Computed values

Compound  Case  Functional  Remark  Result
B-doped wurtzite AlN with B on 4.17% of cation sites  (0001) film, in-plane biaxial strain -2%, a single quasi-random Al46B2N48 configuration  r²SCAN+rVV10  -  effective coordination number of Al 4.0; mean bond length of Al 1.867 Å; effective coordination number of B 4.0; mean bond length of B 1.648 Å; effective coordination number of N 3.9; mean bond length of N 1.850 Å
wurtzite-type AlN(0001) layer contacted on both sides by grounded IrAl(110) electrodes  8 cation planes thick, CsCl-type IrAl strained to fit the film, abrupt single-domain model, polarized from bottom to top, with one N moved from the film's outermost layer into the electrode at the top interface, one per 83 Å², neutral cell, planes counted from the interface that the polarization points away from  r²SCAN+rVV10  not checked against measurements; the electrode is strained by up to 5.8%  defect-induced band shift relative to the Fermi level in cation plane 1 0.03 eV; defect-induced band shift relative to the Fermi level in cation plane 2 -0.01 eV; defect-induced band shift relative to the Fermi level in cation plane 3 -0.04 eV; defect-induced band shift relative to the Fermi level in cation plane 4 -0.08 eV; defect-induced band shift relative to the Fermi level in cation plane 5 -0.11 eV; defect-induced band shift relative to the Fermi level in cation plane 6 -0.15 eV
low-density a-InGaZnO4 model with ρ = 5.53 g·cm⁻³  Zn atom (bonded to 5 O; 3.80 Å from the defect) at an O vacancy holding one H (charge +1; as H on metal; the missing O was bonded to 1 Ga and 3 Zn; nearest metals Ga at 1.9 Å, Zn at 2.1 Å, Zn at 2.7 Å, Zn at 3.3 Å and Zn at 3.4 Å)  r2SCAN meta-GGA  such values missed their lab check; a learned potential made the glass  quadrupole coupling C_Q of ⁶⁷Zn -27.3 MHz; field-gradient asymmetry η 0.30
CO2 adsorbed on Si(100)-(2×1), with one H on each dimer atom  coverage 0.85 per nm², reacted: 1 of its O on 1 Si, its C on 1 Si, inserted into a surface bond, and in the surface 1 Si-Si bond opened  RPBE-D3//r²SCAN+rVV10  not checked against measurements; other products may be lower  reactive adsorption energy from the gas (negative if exothermic) -0.04 eV
the reaction RuO(tmm)* → Ru(tmm)* + O* on Ru(0001)  tmm: trimethylenemethane  optB88-vdW//rev-vdW-DF2  this method puts whole depositions too far uphill  reaction energy (each species adsorbed separately) -0.17 eV
gaseous In(EtCp)Me⁻  singlet, rearranged, anion of: (ethylcyclopentadienyl)(methyl)indium  ωB97X-D3(BJ)  -  shortest In-C distance 2.303 Å
the reaction NH2NH* → NH2* + NH* on Mo/N-terminated β-Mo2N(001)  -  optB88-vdW//rev-vdW-DF2  the same calculation in rev-vdW-DF2 missed its lab check  activation barrier from the adsorbed reactant 0.54 eV
gaseous SnH3(NHMe)  name: trihydrido(methylamido)tin  CCSD(T)//ωB97X-D3(BJ)  not checked against measurements; the ion is at best metastable  adiabatic electron affinity -0.31 eV; anion vertical detachment energy 0.97 eV
Zn2SiO4 in the amorphous state  reaction Si-O + HF → Si-F + H-O of one molecule with one Si-O bond, at one 1.61 Å bond picked as typical, with the attacked Si bonded to 4 O, and the leaving O to 1 Si and 2 Zn at angles of 130° and 139° to the bond, in the product  r²SCAN+rVV10  a learned potential made the glass; other bonds change too; the molecule splits at another bond first; the attacked bond doesn't fully break  distance from the attacked Si to the leaving O 1.72 Å; distance from the attacked Si to the molecule's F 1.91 Å; distance from the molecule's F to the transferred H 2.64 Å; distance from the leaving O to the transferred H 1.09 Å
amorphous Si3N4 with 4.3 NH2 and 4.3 NH per nm²  reaction N-H* + Ru(EtCp)2 → N-Ru(EtCp)* + EtCpH (Ru(EtCp)2 = bis(ethylcyclopentadienyl)ruthenium) at a full inhibitor layer of HCOOH (bound by HCOOH + NH2* → CHO2* + NH3; 4.3 per nm²), less one molecule per cell,, 1.16 nm² cell  rev-vdW-DF2//r²SCAN+rVV10  not checked against measurements; an unconfirmed saddle; crowded by its periodic images; its edge-sharing tetrahedra may be unusually reactive; one patch of a glass that a learned potential made; the slab has a lower form  activation barrier (from the adsorbed state) 2.97 eV
the gas-phase reaction CH3CH(CH3)CHC(CH3)CH3 → CH3C(CH3)CHC(CH3)CH3 + H  -  a collision-limit estimate on PBE0-D3(BJ) with Lindemann falloff  not checked against measurements  log10 of an upper bound on the rate constant in s⁻¹ (300 °C, in 100 Pa of N2) -13.2
the reaction CH3NHCCH2* → CH2CNHCH2* + H* on Ni(111)  -  RPBE//rev-vdW-DF2  -  activation barrier from the adsorbed reactant 1.05 eV